Computed values

At the r²SCAN+rVV10 level, the band of the bend of OH bonded to Si (the lower in wavenumber of 2 such; one mode per cell) at the reacting site after the step O-HfCl3* + iPrOH → O-HfCl2(OiPr)* + HCl (earlier: HfCl4 binds at O-H and loses Cl as HCl) on Q³ α-cristobalite SiO2(101) surface (4.9 SiOH nm⁻²) (in-plane cell area of 1.6 nm²) (remark: the product may have lower forms) shows a contribution of the assigned motion to the band of 69 %.
According to PBEsol on HSE06 geometries, Fe on Al's site in wurtzite AlN [P63mc] (charge 0, spin 5/2, about C3v symmetry, nucleus: N with 3 Al at 1.88 to 1.89 Å and 1 Fe at 1.95 Å, 1.95 Å from the atom with the most spin, mean of 3 alike) has an isotropic ¹⁴N hfcc of 2.96 MHz, a dipolar hyperfine coupling T of ¹⁴N (A∥ = A_iso + 2T) of 0.85 MHz, a ¹⁴N nuclear quadrupole coupling constant of 0.34 MHz and a spin-up minus spin-down electron count in the atom's Voronoi cell of 0.213 electrons.
According to HISS, an In self-interstitial in zinc blende indium phosphide (net spin moment: 0 μB for charge +3, 1 μB for charge +2) (remark: such values missed their lab check) has a vertical emission energy for radiative electron capture at charge state +3 of 0.71 eV, an optical ionization energy (vertical) for electron detrapping from charge +2 of 1.11 eV, a vertical luminescence energy for valence-band hole capture, initial defect charge +2 of 0.62 eV and a vertical excitation energy from the VBM to the defect level, initial charge state +3 of 1.02 eV.
According to DFT (r2SCAN), Mo on Ga's site in zinc-blende GaP [F-43m] (charge -1) (remark: such values missed their lab check, which had only other elements; one k-point can split like atoms by about 0.3 eV) has an initial-state contribution to the P 2p XPS binding-energy shift from the pristine crystal, averaged over 4 atoms 2.3 Å from the defect centre of -0.56 eV, an initial-state contribution to the Ga 2p XPS binding-energy shift from the pristine crystal, averaged over 9 atoms 3.8 Å from the defect centre of -0.38 eV and an initial-state contribution to the Ga 2p XPS binding-energy shift from the pristine crystal, averaged over 2 atoms 3.9 Å from the defect centre of -0.37 eV.
At the transition-state theory on RPBE with PBEsol's prefactor level, an individual Zn atom on the (111) surface of Pd (remark: the same calculation in r2SCAN+rVV10 missed its lab check on barriers; the slab's magnetism may be an artefact; only a scale, as the barrier is under 3 kT) shows a jump rate per path along the easiest diffusion direction at 250 °C of 2.1e+11 s⁻¹ and a jump rate per path along the easiest diffusion direction at 400 °C of 3.5e+11 s⁻¹.
According to LAK on r²SCAN geometries, a Zn atom (neighbours O at 1.90, 1.99 and 2.12 Å; H at 1.76 Å; nearest metal Ga at 2.86 Å; 1.76 Å from the defect) at an O vacancy holding one H (charge 0; as H on metal; the missing O was bonded to 1 Ga and 2 Zn; nearest metals Ga at 1.9 Å, Zn at 1.9 Å, Zn at 2.2 Å, Zn at 3.4 Å and Ga at 3.8 Å) in InGaZnO4 in the amorphous state (remark: not checked against measurements; a learned potential made the glass; it may ionize in a larger cell; the isotropic part lacks core polarization; this form is never the stable one in HSE06) has a ⁶⁷Zn isotropic hf coupling of 36.5 MHz, a ⁶⁷Zn hyperfine principal value (smallest in magnitude) of 33.4 MHz, an intermediate-magnitude principal value of the ⁶⁷Zn hyperfine tensor of 35.1 MHz and a ⁶⁷Zn hyperfine principal value (largest in magnitude) of 41.1 MHz.
At the binary-encounter-Bethe (BEB) theory on G0W0 levels//ωB97X-D3(BJ) level, gaseous GaCl2(AsH3) (name: (arsine)dichlorogallium) (remark: not checked against measurements) shows an electron collisional ionisation rate coefficient in a Maxwellian plasma with kT_e = 2 eV of 5.8e-16 m³/s, an electron collisional ionisation rate coefficient in a Maxwellian plasma with kT_e = 3 eV of 4.3e-15 m³/s, an electron collisional ionisation rate coefficient in a Maxwellian plasma with kT_e = 5 eV of 2.6e-14 m³/s and an electron collisional ionisation rate coefficient in a Maxwellian plasma with kT_e = 10 eV of 1.2e-13 m³/s.
At the RPBE//rev-vdW-DF2 level, the decomposition of surface-bound CHCHCHCH to surface-bound CHCHCH and CH on aluminum-terminated Ni2Al3(10-11) shows an intrinsic activation energy of the surface step, from the adsorbed reactant of 0.98 eV.